Ag1 Cu1 Ge1 Hg1 Te4 (I-4) by TASK → calculated Eg,dir^TASK − Eg,fund^TASK 0.00 eV